Computed values

According to optB86b-vdW on r²SCAN geometries, Pd migration by the interstitial mechanism in MoSi2 (space group I4/mmm) (remark: not checked against measurements; may not be converged with the cell's size) has a solution energy at the highest saddle (against bulk Pd) of 6.71 eV.